Q: What does PBEsol give for hexagonal ReB2 (P63/mmc, No. 194) (at 4 gigapascals)?
A: The ρ0λ along c is 6.106 10⁻¹⁶ Ω m².

Task: estimate the PBEsol result for YZnSn (P63mc, No. 186) (keeping the YAuSn lattice).
Answer: ρ0λ along c 12.73 10⁻¹⁶ Ω m²

Task: estimate the r2SCAN result for YRu2Si2 (I4/mmm, No. 139).
Answer: ρ0λ along c 9.995 10⁻¹⁶ Ω m²

Q: What does r2SCAN+SOC give for TiTaNbC3 (I4mm, No. 107)?
A: The ρ0λ along c is 8.307 10⁻¹⁶ Ω m².

Task: estimate the PBEsol result for RuCuAl4 (I422, No. 97).
Answer: ρ0λ along c 16.32 10⁻¹⁶ Ω m²

Q: What does r2SCAN give for YNi2P2 (I4/mmm, No. 139)?
A: The ρ0λ along c is 12.70 10⁻¹⁶ Ω m².

Q: What does PBEsol give for gamma-TiAl?
A: The ρ0λ along c is 10.15 10⁻¹⁶ Ω m².

Task: estimate the PBEsol result for rutile-type IrO2.
Answer: ρ0λ along c 15.46 10⁻¹⁶ Ω m²

Q: What does PBEsol give for C15 HfZn2 (+0.8% biaxial strain parallel to (001))?
A: The ρ0λ along c is 10.94 10⁻¹⁶ Ω m², the E(ε) − E(0) is 1.404 meV atom⁻¹ and the mean in-plane normal stress in the tension-positive convention is 1.747 GPa.

Task: estimate the PBEsol result for TaN (P-62m) (at 3 GPa).
Answer: ρ0λ along c 36.47 10⁻¹⁶ Ω m²

Task: estimate the r2SCAN result for TiWCN (P4/mmm).
Answer: ρ0λ along c 5.018 10⁻¹⁶ Ω m²

Q: What does PBE give for hcp Mg?
A: The ρ0λ along c is 8.606 10⁻¹⁶ Ω m².